Computed values

crystal & space group & case & method & remark & mean electron mass [electron masses] \\
\hline
cubic Sr₄Te₃S & No. 221 & - & LDA & - & 0.36 \\
triclinic N₄IBr₃Cl₄ & No. 2 & - & rVV10 & - & 1.54 \\
trigonal KLiCdS₂ & No. 156 & - & r2SCAN & - & 0.25 \\
tetragonal Ge₃Si & No. 115 & at 4 GPa & PBEsol & doubtful & 0.39 \\
tetragonal PoGa₂S₄ & No. 87 & - & r2SCAN+D3(BJ) & - & 0.39 \\
monoclinic BiSbSe₂Te & No. 11 & - & rVV10 & doubtful: the gap is so narrow that the bands may be inverted & 0.11 \\
tetragonal AgSbF₄ & No. 123 & - & PBEsol & - & 0.48 \\
monoclinic K₂SnSeTe & No. 11 & - & HISS & - & 0.33 \\